r2SCAN+U run on cubic Cu3Os4O12 in #204 finished: E_f = -1.0 eV atom⁻¹
PBEsol run on tetragonal Nb4MoAs4 in #87 finished: E_f = -0.6 eV atom⁻¹
r²SCAN run on monoclinic CaIr2O5 in #10 finished: E_f = -1.5 eV atom⁻¹
r²SCAN run on tetragonal MnCrN2 in #123 finished: E_f = -0.7 eV atom⁻¹
r²SCAN run on orthorhombic YTaN in #59, no spin finished: E_f = -1.2 eV atom⁻¹
r²SCAN run on orthorhombic MnAl2Sn in #63 finished: E_f = -0.1 eV atom⁻¹
r²SCAN run on Y3CuO5 in C2/m finished: E_f = -3.2 eV atom⁻¹
r²SCAN run on tetragonal Sc2Ir4PtAlB2 in #127 finished: E_f = -1.0 eV atom⁻¹
r²SCAN run on triclinic CuZr2O5 in #2 finished: E_f = -2.9 eV atom⁻¹
r2SCAN+U run on MnScThO5 in P21/c finished: E_f = -3.4 eV atom⁻¹
r²SCAN run on monoclinic YScMnNiIr in #5 finished: E_f = -0.6 eV atom⁻¹
r2SCAN+rVV10 run on Sr2PtGe in Amm2 finished: E_f = -0.8 eV atom⁻¹
r²SCAN run on orthorhombic BiOsO4 in #63 finished: E_f = -1.2 eV atom⁻¹
r²SCAN run on cubic aluminum (Al) in #227 finished: E_f = 0.8 eV atom⁻¹
r²SCAN run on rhombohedral bismuth oxide (Bi2O3) in #167 finished: E_f = -1.2 eV atom⁻¹; vs expt.: Bi2O3 (P21/c): formation enthalpy -571 kJ/mol (298 K)
r2SCAN+rVV10 run on monoclinic SnP2S7 in #13 finished: E_f = -0.2 eV atom⁻¹
r²SCAN run on Sc2Au4ZnAl in P4/mmm finished: E_f = -0.7 eV atom⁻¹
r2SCAN+rVV10 run on orthorhombic HfCo2Bi in #51 finished: E_f = -0.2 eV atom⁻¹
r²SCAN run on CrS in P21/c finished: E_f = -0.9 eV atom⁻¹; vs expt.: CrS (monoclinic, C2/c): formation enthalpy -155.65 kJ/mol (298 K)
r²SCAN run on orthorhombic HfTaN3 in #62 finished: E_f = -1.5 eV atom⁻¹
HSE06 run on tetragonal La4CuTi2O11 in #123 finished: E_f = -3.1 eV atom⁻¹
r2SCAN+rVV10 run on NiGa2Sb3 in P21/m finished: E_f = -0.2 eV atom⁻¹
r2SCAN+rVV10 run on Ti2WO7 in P21 finished: E_f = -2.9 eV atom⁻¹
r²SCAN run on monoclinic YNbO3 in #4 finished: E_f = -3.3 eV atom⁻¹
r²SCAN run on monoclinic Ag2NbSbO6 in #5 finished: E_f = -1.5 eV atom⁻¹
r²SCAN run on Au2TaF3 in C2/c finished: E_f = -2.0 eV atom⁻¹
r²SCAN run on triclinic Sr2CuNiCoFeN4 in #1 finished: E_f = -0.4 eV atom⁻¹
HSE06+D3 run on orthorhombic water (H2O) in #36 finished: E_f = -1.1 eV atom⁻¹; vs expt.: H2O (ice I (hexagonal), P63/mmc): formation enthalpy -292.72 kJ/mol (273 K)
r²SCAN run on YAg3PdO4 in R3 finished: E_f = -1.2 eV atom⁻¹
r²SCAN run on tetragonal LuMn2GaGe in #107 finished: E_f = -0.5 eV atom⁻¹
r²SCAN run on Mo4Ir5Ge in P21 finished: E_f = -0.3 eV atom⁻¹
r²SCAN run on orthorhombic Ti4GeSi7 in #24 finished: E_f = -0.5 eV atom⁻¹